Simulation summary

Compound & Space group & Case & Method & Calculated energy band gap [eV] & measured \\
\hline
HgZnAl6 & P4/mmm & +2.4% biaxial strain in the (110) plane & PBE+D3(BJ) & 0.00 & - \\
Sc4Al3N7 & R3m & - & r2SCAN0 & 2.29 & - \\
TaNbO5 & Pm & - & PBE & 1.73 & - \\
Na5LiS6 & Amm2 & at 2 GPa & WC & 0.59 & - \\
GdCoNi4 & Cmmm & - & PBEsol & 0.00 & - \\
LaY2TiO6 & P3m1 & - & HSEsol & 0.00 & - \\
Hg2ZnTe3 & Imm2 & - & PBEsol & 0.00 & - \\
YScO3 & P3m1 & - & GW (G0W0 from PBE) & 5.65 & YScO3 (amorphous): band gap 6.0 eV (film) \\
Pt2Ni2GeSi3 & Pm & +0.8% biaxial strain in the (001) plane & PBE & 0.00 & - \\
TiGeO4 & Cmmm & +2% biaxial strain in the (100) plane & PBE+U & 1.09 & - \\
Sr2InSbN4 & C2/m & - & PBE0@PBE & 1.98 & - \\
YAl2Si2 & P-3m1 & - & PBEsol & 0.00 & band gap 0 eV (CaAl2Si2 type, a metal, no gap) \\